Crystal; Space group; Functional; max. long-lived d moment (PM state) [μB]; Largest equal-time local magnetic moment of any d shell [μB]
cubic MnCu3N; No. 221; PBEsol+DMFT; 3.799; 3.843